Within DFT (r2SCAN), WTaSe3Te [P3m1] is found to have a calculated band gap E$_{g}$ of 0.00 eV. rhombohedral Li$_{2}$MgMn$_{3}$O$_{8}$ [R$\bar{3}$m] (ε$_{biax}$ = -1.6% in the (0001) plane) was studied in DFT (PBE), where its calculated band gap E$_{g}$ equals 0.86 eV. Within PW91, PbSnSbCl [R3m] (-1% biaxial strain in the (0001) plane) (remark: doubtful: so small a gap may close between the k-points) is found to have a calculated band gap E$_{g}$ of 0.05 eV. Ru4GeSi3 [R3] was studied in DFT (r2SCAN), where its calculated band gap E$_{g}$ equals 0.25 eV. Within DFT (r2SCAN), a free-standing 2D crystal of GaTe (in-plane uniaxial ε = +3%, ⊥ shortest lattice translation) is found to have a calculated band gap E$_{g}$ of 1.63 eV. Within WC, orthorhombic Cu$_{2}$CoSnSe$_{4}$ [Fmm2] (+2.25% [100]/[010] shear strain) is found to have a calculated band gap E$_{g}$ of 0.00 eV. PtZnSb3 [I4mm] was studied in PBE+D3(BJ), where its calculated band gap E$_{g}$ equals 0.00 eV. monoclinic Ga$_{4}$Te$_{2}$SeS [Pm] was studied in PBE0, where its calculated band gap E$_{g}$ equals 2.16 eV.